Calculated properties

Calculations on the point defect V_Ca⁰ (next to 4 Se and 2 Te) in ordered CaSe0.8Te0.2 in I4/m (relative to the pure elements, supercell of 30 atoms) with PET-OMat-S (machine-learned potential) yield an energy of formation of 5.63 eV.